Crystal	Space group	Method	Result
TiMo3N2	Imm2	DFT-PBE	maximum first-shell bond length around molybdenum 2.139 Å
ScLaBiAlO6	R3	DFT-PBE	volume per atom 13.6 Å3/atom